Calculated properties

DFT-LDA predicts that the (311) face of copper (Cu) in Fm-3m, no. 225 (10.7 Å film) (remark: doubtful: it includes the strain energy of another functional's geometry) has a surface energy of 2.10 J/m2. Experimentally, Cu (Fm-3m) has a mean surface energy of 1.72 J/m² (at melting point).